According to PBEsol ΔSCF on r²SCAN geometries, the N_O–Si_Al pair in α-Al2O3 (space group R-3c, #167) (charge 0, atom: N with 1 Si at 1.72 Å and 3 Al at 1.86 to 1.96 Å, part of the defect) (remark: such values missed their lab check) has a N 1s core-level shift with respect to N_O in the -1 charge state of 1.19 eV.

According to PBEsol ΔSCF on r²SCAN+rVV10 geometries, an N atom (in N2, which has no bond to the surface; bonded to N; one of 2 alike) of reacted N2O (split into N2 (with no bond to the surface) and O (on Si)) on Si(100)-(2×1), with one H on each dimer atom (coverage 0.85 per nm²) (remark: not checked against measurements; other products may be lower; less sure, as electrons probably drifted into a level that the hole pulls down; a charge-transfer final state, so the main line may lie higher) has a N 1s binding energy shift relative to N bonded to N in gas-phase N2O of -2.60 eV.

At the r²SCAN ΔSCF on r²SCAN+rVV10 geometries level, an N atom (in N2O; bonded to N, and to C of the surface) of reacted N2O (turned into CH3N2O (with CH3 from the slab, on Si)) on (101) face of alpha-cristobalite (SiO2) bearing 4.9 silicon-bonded CH3 groups per square nanometer (at a coverage of 0.61/nm²) (remark: not checked against measurements; other products may be lower; less sure, as electrons probably drifted into a level that the hole pulls down) shows a N 1s binding energy shift relative to N bonded to N in gas-phase N2O of -2.82 eV and a N 1s final-state shift with respect to N bound to N in gas-phase N2O of -2.06 eV.

At the PBEsol ΔSCF on r²SCAN+rVV10 geometries level, an N atom (bonded to O, and to Ir of the surface) of intact adsorbed NO on Ir(111) with a quarter monolayer of O adsorbed at fcc hollows in a (2×2) pattern (at a coverage of 0.98/nm²) (remark: not checked against measurements) shows a ΔBE(N 1s) vs. N bonded to 3 H in gas-phase NH3, after adding the work function Φ of the adsorbate-free surface of 1.07 eV.

According to HSE06 ΔSCF, an N atom (bonded to 3 Si at 1.69 to 1.76 Å; 1.6 Å into the amorphous Si3N4 from the interface at the N face (000-1) of Al0.25Ga0.75N) in a stack of Si3N4 on the polar faces of Al0.25Ga0.75N (remark: atoms' shifts narrowly missed their lab check; one small model of the interface; includes this model's interface dipole) has a nitrogen 1s binding energy minus its average over the interior of the Al0.25Ga0.75N of 0.22 eV.

According to r²SCAN ΔSCF on HSE06 geometries, an N atom (bonded to 1 Si at 1.79 Å and 3 Ga at 1.96 to 2.00 Å; 0.7 Å into the GaN from the interface) in a stack of SiO2 on (1-100) GaN (remark: atoms' shifts narrowly missed their lab check; one small model of the interface) has a nitrogen 1s binding energy minus its average over the interior of the GaN of 0.41 eV.

At the RPBE ΔSCF on r²SCAN+rVV10 geometries level, an N atom (bonded to 2 C and Ti) of intact adsorbed Ti(NMe2)4 on bare Mo(110) (coverage 0.89 per nm²) (remark: not checked against measurements; the hole is probably overscreened in this small cell; a charge-transfer final state, so the main line may lie higher) shows a N 1s binding energy shift with respect to N bound to 2 C and one Ti in gas-phase TDMAT (work function of the adsorbate-free surface added) of -0.33 eV.

At the PBEsol ΔSCF on HSE06 geometries level, an N atom (bonded to 3 Si at 1.70 to 1.71 Å; 3.3 Å from the defect's centre; 5.6 Å into the amorphous Si3N4 from the interface) at a Si dangling bond (backed by three N) (charge -1; 6.9 Å into the amorphous Si3N4 from the interface) in a stack of Si3N4 with an overlayer of SiO2 (remark: atoms' shifts narrowly missed their lab check; one small model of the interface) shows a N 1s binding energy shift with respect to the same atom without the defect of -0.59 eV, an initial-state term of ΔE_B(N 1s) relative to the same atom in the defect-free model of -0.60 eV and a final-state (screening) contribution to the N 1s binding energy shift relative to the same atom in the defect-free structure of 0.01 eV.